First-principles data

gaseous GeH3(OH)⁺, doublet, cation of: hydroxygermane | ωB97X-D3(BJ) | maximum H–Ge–O valence angle 112 deg
gaseous GeH3(OH)⁻, doublet, anion of: hydroxygermane | ωB97X-D3(BJ) (remark: the ion is at best metastable) | maximum H–Ge–O valence angle 155 deg